{"formula": "HfZrO4", "sg": "Pc, monoclinic", "case": "nitrogen interstitial defect (N_i), net spin 1 μB at charge 0 and 0 μB at charge -1", "xc": "DD-r2SCAN", "remark": "such values missed their lab check", "vertical emission energy for radiative electron capture at charge state 0 [eV]": 1.53, "vertical photoionization energy for electron emission from charge state -1 [eV]": 5.08}
{"formula": "monoclinic HfO2", "case": "titanium–nitrogen defect pair (Ti_Hf–N_i), net spin 0 μB at charge +1 and 1 μB at charge 0, in a metastable form at charge 0", "xc": "HSE06", "remark": "one charge is never the lowest (negative U); the host also self-traps holes; such energies were too low in their lab check", "vertical transition energy for radiative hole capture, initial charge state 0 [eV]": 2.63, "Franck-Condon photoionization energy for hole release from charge +1 [eV]": 4.54}